Calculated properties

Calculations on BaAu2Br8 (I422) with r²SCAN+rVV10 yield a field gradient Vzz (Au) of -0.98 ×10²¹ V/m² and a field gradient's asymmetry (Au) of 0.82.

With r2SCAN, we obtain for Cu2HgSiSe3S (Cm) a field gradient Vzz (Hg) of 14.9 ×10²¹ V/m² and a field gradient's asymmetry (Hg) of 0.47.

With r2SCAN, we obtain for AuLi3O2 (P4_2/mnm, no. 136) a field gradient Vzz (Au) of -49.8 ×10²¹ V/m², a field gradient's asymmetry (Au) of 0.07, a quadrupole coupling size (Au) of 658 MHz and a highest NQR line (Au) of 329 MHz.

With r2SCAN, we obtain for BaMg4Ag2Zn (R-3m) a field gradient Vzz (Ba) of -4.12 ×10²¹ V/m², a field gradient's asymmetry (Ba) of 0.00, a quadrupole coupling size (Ba) of 23.5 MHz, a highest NQR line (Ba) of 11.7 MHz, a field gradient Vzz (Ag) of -2.07 ×10²¹ V/m² and a field gradient's asymmetry (Ag) of 0.00.

With r²SCAN+U+rVV10, we obtain for AuMn5Cl12 (C2/m, no. 12) a field gradient Vzz (Au) of 18.4 ×10²¹ V/m², a field gradient's asymmetry (Au) of 0.01, a quadrupole coupling size (Au) of 244 MHz and a highest NQR line (Au) of 122 MHz.

Calculations on PtPd4V5 (P4/mmm, no. 123) with r2SCAN yield a field gradient Vzz (Pt) of -0.59 ×10²¹ V/m² and a field gradient's asymmetry (Pt) of 0.00.

With r2SCAN, we obtain for Al4PtIrSr2 (Amm2, no. 38) a field gradient Vzz (Ir) of 23.3 ×10²¹ V/m², a field gradient's asymmetry (Ir) of 0.10, a quadrupole coupling size (Ir) of 460 MHz, a highest NQR line (Ir) of 231 MHz, a field gradient Vzz (Pt) of 21.9 ×10²¹ V/m² and a field gradient's asymmetry (Pt) of 0.35.

Calculations on AgAuAl (I4mm) with r2SCAN yield a field gradient Vzz (Au) of -14.2 ×10²¹ V/m², a field gradient's asymmetry (Au) of 0.00, a quadrupole coupling size (Au) of 188 MHz and a highest NQR line (Au) of 94.1 MHz.

With r2SCAN, we obtain for Ir2Rh5Co (I4/mmm, no. 139) a field gradient Vzz (Ir) of -0.31 ×10²¹ V/m² and a field gradient's asymmetry (Ir) of 0.44.

With r2SCAN, we obtain for Au2CuPt3 (P-3m1, no. 164) a field gradient Vzz (Au) of -0.62 ×10²¹ V/m² and a field gradient's asymmetry (Au) of 0.00.

Calculations on AuTi2ZrC (P4/mmm, no. 123) with r2SCAN yield a field gradient Vzz (C) of 0.19 ×10²¹ V/m².

With r2SCAN, we obtain for Bi2IrO6 (Pc) a field gradient Vzz (Ir) of -30.8 ×10²¹ V/m², a field gradient's asymmetry (Ir) of 0.21, a quadrupole coupling size (Ir) of 607 MHz and a highest NQR line (Ir) of 306 MHz.

Calculations on C20H15AuN2Sn (C2/c, no. 15) with r²SCAN+rVV10 yield a field gradient Vzz (Au) of -92.1 ×10²¹ V/m² and a field gradient's asymmetry (Au) of 0.13.

With r2SCAN, we obtain for AlPtZr2 (Amm2, no. 38) a field gradient Vzz (Pt) of 32.5 ×10²¹ V/m² and a field gradient's asymmetry (Pt) of 0.09.

With r2SCAN, we obtain for Ir3VHf2 (R-3m, no. 166) a field gradient Vzz (Ir) of -19.8 ×10²¹ V/m², a field gradient's asymmetry (Ir) of 0.42, a quadrupole coupling size (Ir) of 391 MHz and a highest NQR line (Ir) of 201 MHz.

With r2SCAN, we obtain for Au2PtRhBa8 (P2/m, no. 10) a field gradient Vzz (Pt) of -8.40 ×10²¹ V/m², a field gradient's asymmetry (Pt) of 0.55, a field gradient Vzz (Au) of 7.63 ×10²¹ V/m² and a field gradient's asymmetry (Au) of 0.47.